* dissociation of adsorbed CH2C into adsorbed CHC and H on Rh(100): r2SCAN+rVV10//rev-vdW-DF2 (remark: not checked against measurements) surface reaction energy ΔE, each adsorbate in its own cell -0.25 eV